Relaxed structures from a DFT study of an ordered monolayer of the thiol C4H10S (R-SH → RS* + H*, R = butyl, H* on a surface anion) on bare monoclinic HfO2(001)

They can include metastable forms, forms that only their symmetry keeps from distorting, and reference structures, such as a clean host or a free molecule. Many lattices were held, and may come from another functional. Learned potentials proposed many of the starting structures, and made any amorphous part.

A slab (8 C, 20 H, 24 Hf, 48 O and 2 S atoms), relaxed in rev-vdW-DF2 with the first 18 atoms held:
102
Lattice="-10.179 5.1842 0 -5.0895 -5.1842 0 0 0 36" pbc="T T F"
O -11.226 -1.498 1
O -6.136 -1.498 1
O -11.226 3.686 1
O -13.978 1.035 1.263
O -8.889 1.035 1.263
O -3.799 1.035 1.263
Hf -12.462 -0.235 1.895
Hf -7.373 -0.235 1.895
Hf -2.283 -0.235 1.895
Hf -4.983 -2.785 2.099
Hf -10.072 2.399 2.099
Hf -4.983 2.399 2.099
O -8.629 -1.515 2.667
O -3.539 -1.515 2.667
O -8.629 3.67 2.667
O -6.546 -3.885 2.998
O -11.635 1.299 2.998
O -6.546 1.299 2.998
O -11.333 -1.229 3.582
O -6.242 -1.217 3.58
O -11.333 3.979 3.563
O -4.234 -3.569 4.003
O -9.307 1.608 4.003
O -4.225 1.592 4.013
Hf -2.606 -2.379 4.447
Hf -7.689 -2.402 4.464
Hf -7.7 2.807 4.474
Hf -5.448 -4.947 4.837
Hf -10.497 0.209 4.808
Hf -5.432 0.209 4.847
O -8.917 -1.022 5.271
O -3.849 -1.019 5.306
O -8.922 4.215 5.26
O -12.066 1.274 5.672
O -7.038 -3.908 5.763
O -7.018 1.271 5.759
O -1.475 -1.356 6.11
O -11.678 -1.385 6.201
O -6.559 -1.374 6.163
O -4.671 -4.177 6.698
O -9.745 0.921 6.682
O -4.695 0.935 6.746
Hf -13.168 -0.157 7.047
Hf -8.117 -0.284 7.085
Hf -3.005 -0.246 7.095
Hf -10.88 2.411 7.436
Hf -5.945 2.314 7.527
Hf -5.837 -2.743 7.579
O -9.381 -1.706 7.866
O -9.289 3.658 7.883
O -4.232 -1.571 8.013
O -12.517 1.416 8.193
O -7.548 1.293 8.363
O -7.437 -3.92 8.452
O -1.763 -1.261 8.689
O -6.983 -1.287 8.771
O -12.034 -1.162 8.992
O -10.15 1.739 9.35
O -5.046 -3.518 9.469
O -5.228 1.587 9.522
Hf -8.615 -2.47 9.644
Hf -3.227 -2.632 9.67
Hf -8.707 3.083 9.824
Hf -1.258 0.167 10.089
Hf -6.9 0.401 10.173
Hf -11.008 0.135 10.258
O -8.926 -0.646 10.382
O -12.509 1.264 10.838
O -9.899 4.338 10.756
O -2.912 -0.934 10.901
O -7.381 -3.431 11.094
O -7.8 1.847 11.063
H -6.824 -2.74 11.574
H -3.539 -0.682 11.622
S -5.78 -0.911 12.046
S -10.898 -0.815 12.53
H -13.12 0.123 12.763
H -7.448 0.407 13.242
H -8.178 2.773 13.176
H -8.248 -1.971 13.321
C -12.455 -0.429 13.442
C -6.774 -0.412 13.535
H -10.04 4.339 13.791
C -8.06 3.51 13.987
C -7.561 -1.589 14.097
H -10.302 1.867 14.222
H -6.051 -0.017 14.265
H -12.175 0.251 14.264
H -6.87 -2.412 14.357
C -9.438 3.835 14.571
H -7.428 3.031 14.758
H -9.926 -2.708 15.035
H -9.055 -0.357 15.041
C -10.173 2.583 15.051
C -8.394 -1.195 15.319
H -11.171 2.825 15.45
H -9.335 4.558 15.402
C -9.239 -2.364 15.826
H -9.608 2.072 15.848
H -8.605 -3.217 16.12
H -7.73 -0.828 16.123
H -9.844 -2.078 16.699
